Calculations on monoclinic PbC2N2S2 in C2/c with r²SCAN yield a mean electronic relative permittivity of 4.963 and a long-wavelength refractive index (mean over directions) of 2.228.